Computed values

Formula & Space group & Theory & Result \\
\hline
Y5AgSn3 & P6_3/mcm & r2SCAN meta-GGA & site moments (Sn) -0.06 μB \\
Ti2PS2 & R-3m & r2SCAN+rVV10 & colour CIELAB (L*) 67; colour CIELAB (a*) 3; colour CIELAB (b*) -1; colour CIELAB (C*) 3 \\
WIr2Pt & Ama2 & r2SCAN meta-GGA & states at Fermi level with spin-orbit coupling 0.64 per eV per atom; cohesive energy with spin-orbit coupling 6.64 eV/atom \\
NH4PbI3 & Pnma & HSE06 hybrid DFT & calculated band gap 3.1 eV \\
Y5Mg4In & P4/mmm & r2SCAN meta-GGA & magnetisation 0.004 T; spin polarisation at Fermi level -1 % \\
NiMn2S4 & C2/m & HSE06 hybrid DFT & calculated gap of one spin 2.28 eV \\
Pa2ICl8 & C2/m & r2SCAN+rVV10 & mean Bader basin volume (Pa) 19.2 Å³; mean Bader basin volume (I) 52.0 Å³; mean Bader basin volume (Cl) 33.4 Å³ \\
HgNO3 & P2_1 & r2SCAN+rVV10 & energy of formation -0.4 eV per atom \\